Simulation summary

Compound  Case  Method  Remark  Etch product desorption energy [eV]
YF3(010) plus one YF3 unit  reaction Y* + 3 F* → YF3(g) at the added Y atom (originally bonded to 6 F), 1.66 nm² cell  rev-vdW-DF2//r2SCAN+rVV10  not checked against measurements  3.00